Calculated properties

Crystal  Symmetry  Method  Remark  Excess enthalpy over a mechanical mixture of P42/mnm SiO2 and P42/mnm HfO2 [meV per atom]
HfSi3O8  Immm, No. 71  HSE06  doubtful: it includes the strain energy of another functional's geometry  174.7